DFT results

r²SCAN+rVV10 run on rhombohedral Bi2Te4Tl (R-3m) finished: mass density = 7.92 g/cm^3, E_compound − E_competing phases = 56 meV atom⁻¹, cohesive energy = 2.73 eV/atom, density of states at the Fermi level = 0.65 per eV per atom
r2SCAN run on hexagonal lanthanum heptatantalate (P-6c2) finished: magnetization M = 0.00 μB/atom
r²SCAN+rVV10 run on monoclinic BBiHf7O32Si7 (Pm) finished: atomic volume = 11.0 Å3/atom
a learned potential, on slabs that it relaxed and DFT didn't run on tetragonal CaN4 (I4_1/amd), face: (0 0 1) finished: weighted surface energy ⟨γ⟩ from the Wulff construction (slabs optimised with an ML potential, not with DFT) = 0.34 J/m², fractional contribution of the dominant facet family to the Wulff surface area, using MLFF-relaxed rather than DFT-relaxed slabs = 59 %, equilibrium crystal shape (ECS) flatness (slabs relaxed by ML potential, not DFT) = 1.75, Wulff shape elongation (MLIP-relaxed slabs, no DFT relaxation) = 1, sphericity Ψ of the Wulff construction from slabs optimized with a machine-learned interatomic potential and not with DFT = 0.86, area fraction of {001} facets in the Wulff shape (MLIP-relaxed slabs, no DFT relaxation) = 29 %
r²SCAN+rVV10 run on Na2NiPt2Si3 (P3m1) finished: K0 = 40 GPa
r2SCAN run on Rb2MgSnO4 (I-4), (100) surface finished: specific surface energy = 0.71 J/m²
r²SCANh run on orthorhombic indium orthovanadate (Cmcm) finished: heat of formation = -2.29 eV/atom
HSE06 run on Li2CuAlSiS5 (C2221) finished: heat of formation = -1.09 eV/atom
r2SCAN run on Lu3Sb5O12 (I-43m) finished: mass density = 7.26 g/cm^3, E_compound − E_competing phases = -39 meV atom⁻¹, cohesive energy = 5.37 eV/atom
r²SCANh run on triclinic Ga13In2O24Sb (P1) finished: atomic volume = 11.2 Å3/atom
r²SCAN+rVV10 run on monoclinic Cs2DyLuS2Se2 (Pm) finished: K0 = 45 GPa
HSE06 run on Li12OsMo5O24 (P1) finished: calculated bandgap = 2.79 eV